Q: What does r2SCAN give for VMn4Al3 intermetallic [No. 123]?
A: The unscreened plasma frequency is 4.27 eV, the rms Fermi velocity ⟨v_F²⟩^(1/2) is 4.70 ×10⁵ m/s, the ρλ is 14.6 ×10⁻¹⁶ Ω m², the minimum plasma frequency is 2.76 eV, the largest intraband plasma frequency is 4.86 eV and the product of bulk resistivity and mean free path (ρ0λ) along the optimal axis is 11.7 ×10⁻¹⁶ Ω m².

Task: estimate the r2SCAN result for SrLa2MgRh intermetallic [No. 123].
Answer: unscreened plasma frequency 3.04 eV, rms Fermi velocity ⟨v_F²⟩^(1/2) 4.59 ×10⁵ m/s, ρλ 26.3 ×10⁻¹⁶ Ω m², minimum plasma frequency 2.54 eV, largest intraband plasma frequency 3.26 eV and product of bulk resistivity and mean free path (ρ0λ) along the optimal axis 23.2 ×10⁻¹⁶ Ω m²